First-principles data

Q: What does DFT (r2SCAN) give for TiFePt$_{14}$ [P4/mmm, no. 123]?
A: The density of states within about 0.4 eV of the Fermi level is 0.941 states/eV per atom, the spin polarisation near the Fermi level is -2.55 % and the largest spin moment on one atom is 3.577 μB.

Q: What does DFT (PBEsol) give for As substituting for Te (next to 1 Hg and 3 Mg) in MgHg3SeTe3 [R3m] (1 in 12)?
A: The substitution energy is 1.31 eV.

Task: estimate the DFT (r2SCAN) result for Hf$_2$CSi(11$\bar{2}$0) [P6$_3$/mmc, no. 194] (8.1 Å film).
Answer: surface energy 2.27 J/m2

Task: estimate the hybrid DFT (HSE06) result for Ca$_3$TaN$_3$(001) [Cmcm, no. 63] (7.6 Å film).
Answer: mean distance to the nearest neighbour 2.149 Å, distance between the film's outermost nuclei 5.340 Å and shortest distance between two atoms 1.925 Å